Computed values

1. Cd4HgO5 [C2/m], S substituting for O (next to 6 Cd), 1 in 15: MACE-MPA-0 (machine-learned potential) substitutional energy 1.61 eV
2. delafossite ScCuO2 [R-3m], Fe_Cu, 1 in every 7 substituted: DFT (PBEsol) (remark: doubtful: the run may have ended in a false, metastable or unconverged electronic or spin state) substitutional energy 0.89 eV
3. HfTi2VN4 [P4mm], Mo_Ti (site 1 of 2), 1 in every 8 substituted: DFT (PBEsol) (remark: doubtful) substitutional energy 3.06 eV
4. Ga3AlP3Sb [P3m1], Ni_Al (next to 3 P and 1 Sb), 1 in every 6 substituted: optPBE-vdW (remark: doubtful: it includes the strain energy of another functional's geometry) substitutional energy 1.60 eV
5. Rh4SiP [R-3m], Cl_P, 1 in every 4 substituted: r2SCAN+D3(BJ)-ATM substitutional energy 4.45 eV
6. CdHg4Zn3Te8 [Cm], Sb substituting for Hg (site 1 of 4), 1 in 12: DFT (r2SCAN) (remark: doubtful) substitutional energy 1.59 eV
7. Ba5Ge2Bi [Fmmm], Al_Ge, 1 in every 8 substituted: DFT (r2SCAN) substitutional energy 1.33 eV
8. CaY2HfAs4 [P2/m], La substituting for Ca, 1 in 4: PET-OMAD-S (machine-learned potential) substitutional energy -0.33 eV
9. ScCrO4 [Cmcm], Mn_Cr, 1 in every 6 substituted: DFT (PBEsol) substitutional energy 1.35 eV
10. ZrTaCoSi2 [I-4m2], Zn_Co, 1 in every 5 substituted: hybrid DFT (HSE06) (remark: doubtful: it includes the strain energy of another functional's geometry) substitutional energy 0.79 eV
11. Ba4Rh2Ag [I-42d], Pt_Ag, 1 in every 4 substituted: DFT (r2SCAN) substitutional energy -1.29 eV
12. chalcopyrite CdGeAs2, Mn_Cd, 1 in every 8 substituted: PET-OMat-S+D3(BJ) (machine-learned potential) substitutional energy 0.38 eV